DFT results

Formula; Symmetry; Case; Theory; Result; measured
CaSe; F-43m; treated as non-magnetic; r2SCAN+rVV10; cell volume per atom 34.9 Å³/atom; -
PdSnGe; P4/nmm; -; DFT (r2SCAN); "calculated density 8.58 g/cm^3; energy above the convex hull of competing phases 229 meV/atom; energy of cohesion 3.85 eV atom⁻¹; density of states at the Fermi level 0.48 per eV per atom"; -
TaNb4Fe4As4; I4/m; double counting: fixed, bands: pbesol, kelvin: 600; PBEsol+DMFT at 600 K with a fixed double counting; relative DMFT spectral weight of the magnetic ions at the poorer gap edge (taken as 0 for no gap or a gap set by a wide band) 0.00 %; -
monoclinic ZrO2(110) surface; P21/c; -; DFT (r2SCAN); surface energy σ 1.46 J/m²; ZrO2 (monoclinic, P21/c): mean surface energy 2.9 J/m² (surface enthalpy, hydrated surface, averaged over facets, calorimetry on nanoparticles)